With r²SCAN+rVV10, we obtain for melt-quenched amorphous Al$_{0.52}$Y$_{0.4}$Si$_{0.08}$O$_{1.54}$ (remark: a learned potential made the glass) a dens. of 3.884 g/cm^3, a Young's modulus of 113 GPa, a ⟨CN_cation⟩ of 5.15, an average bond length of 2.041 angstrom and an energy of formation of -3.47 eV atom⁻¹. Calculations on melt-quenched amorphous Si$_{0.61}$Al$_{0.24}$Li$_{0.15}$O$_{1.66}$ with r2SCAN meta-GGA (remark: a learned potential made the glass) yield an ε(0) of 5.02. With r²SCAN with HSE06's shift, we obtain for melt-quenched amorphous Ta$_{0.7}$Si$_{0.3}$O$_{2.35}$ (remark: a learned potential made the glass) a computed Tauc band gap of 4.93 eV and an optical constant n at 633 nm of 1.929. With r²SCAN+rVV10, we obtain for melt-quenched amorphous silicon aluminum oxynitride (Al/(Si+Al) = 0.23, N/(N+O) = 0.2) (remark: a learned potential made the glass) a dens. of 2.576 g/cm^3, a Young's modulus of 110 GPa, a ⟨CN_cation⟩ of 4.06, an average bond length of 1.686 angstrom and an energy of formation of -2.55 eV atom⁻¹.